Calculated properties

## Pbca HfO2(010) on I222 Ag2BaSnSe4(001)
r2SCAN+rVV10 with HSE06 band edges results
VBM of HfO2 relative to Ag2BaSnSe4: -4.36 eV
CBM of HfO2 relative to Ag2BaSnSe4: 0.776 eV

## InS (100) grown on Si (110), coincidence cell 3
r2SCAN+rVV10 with HSE06 band edges results
VBM of InS relative to Si: -1.40 eV
CBM of InS relative to Si: -0.631 eV